Simulation summary

| crystal | symmetry | method | vibrational free energy (50 K) [meV/atom] | vibrational free energy (100 K) [meV/atom] | vibrational free energy (200 K) [meV/atom] | vibrational free energy (298 K) [meV/atom] | vibrational free energy (600 K) [meV/atom] | vibrational free energy (1000 K) [meV/atom] |
|---|---|---|---|---|---|---|---|---|
| LiCu2BP2O10H2 | C2/c | DFT-r2SCAN | 119 | 118 | 111 | 99 | 34 | -102 |
| RhPdF6 | R-3 | DFT-r2SCAN | 55 | 53 | 42 | 22 | -76 | -263 |
| Sr6Sc2Al4O15 | C2 | DFT-r2SCAN | 65 | 64 | 53 | 35 | -56 | -232 |
| VCu3SeS3 | R3m | DFT-r2SCAN | 41 | 37 | 22 | -4 | -123 | -340 |
| Al2CuAgTe4 | I-42m | r2SCAN+rVV10 | 27 | 21 | -4 | -39 | -191 | -452 |
| CdBa2Br6 | P21/c | r2SCAN+rVV10 | 15 | 7 | -25 | -70 | -250 | -549 |
| Co3Rb2S4 | Ibam | DFT-r2SCAN | 32 | 27 | 7 | -24 | -161 | -402 |
| Cd2OsC6N6 | P-31m | DFT-r2SCAN | 101 | 99 | 88 | 70 | -18 | -184 |
| Sn3Sr5 | I4/mcm | DFT-r2SCAN | 15 | 7 | -24 | -68 | -246 | -543 |
| InTi2N | P63/mmc | DFT-r2SCAN | 54 | 52 | 41 | 21 | -78 | -266 |
| AuMn2 | I4/mmm | DFT-r2SCAN | 27 | 23 | 2 | -30 | -172 | -420 |
| NaSn(C2O4)F·H2O | P-1 | r2SCAN+rVV10 | 127 | 125 | 115 | 98 | 18 | -137 |
| D022 Ni3V | - | DFT-r2SCAN | 39 | 38 | 25 | 3 | -108 | -314 |
| C12H16MgO8 | P21/c | r2SCAN+rVV10 | 209 | 208 | 203 | 194 | 147 | 49 |
| TiAg3F7 | R3m | DFT-r2SCAN | 43 | 40 | 23 | -4 | -124 | -342 |
| NbSe2Cl2 | P-1 | r2SCAN+rVV10 | 35 | 31 | 14 | -14 | -141 | -369 |
| Zn2Ba2SbAsF2 | P4mm | DFT-r2SCAN | 25 | 20 | -4 | -39 | -189 | -448 |
| WTa3 | Immm | DFT-r2SCAN | 25 | 21 | 0.0 | -33 | -177 | -428 |
| Zn4MgSe5 | P3m1 | DFT-r2SCAN | 29 | 24 | 3 | -28 | -169 | -415 |
| VCsF4 | P2/c | r2SCAN+U | 46 | 42 | 25 | -1 | -120 | -335 |
| CuTl2LiSe4 | I-4 | r2SCAN+rVV10 | 26 | 19 | -7 | -44 | -201 | -468 |
| RhPSe | P213 | DFT-r2SCAN | 47 | 45 | 35 | 15 | -87 | -280 |
| wurtzite-stannite MnCu2GeSe4 | - | DFT-r2SCAN | 27 | 22 | 0.0 | -34 | -180 | -433 |
| TiZrS4 | P2/m | r2SCAN+rVV10 | 41 | 38 | 24 | 0.0 | -114 | -325 |
| AuSiAs | C2 | DFT-r2SCAN | 39 | 35 | 18 | -10 | -135 | -359 |
| IrNi2CuO6 | R3 | r2SCAN+U | 66 | 65 | 57 | 42 | -40 | -205 |
| PdRb2P2 | Cmcm | r2SCAN+rVV10 | 27 | 20 | -6 | -43 | -198 | -464 |
| AuAgBaS2 | Cmme | DFT-r2SCAN | 21 | 13 | -17 | -58 | -227 | -512 |
| Zn2Ba2P2O | C2/m | DFT-r2SCAN | 32 | 28 | 8 | -22 | -157 | -396 |
| LuSeO3Cl | Pnma | DFT-r2SCAN | 57 | 54 | 39 | 16 | -93 | -293 |
| NbIrBa2O6 | Fm-3m | DFT-r2SCAN | 59 | 57 | 47 | 28 | -68 | -251 |
| Al2Zn2Ca | I4/mmm | DFT-r2SCAN | 34 | 31 | 14 | -13 | -139 | -365 |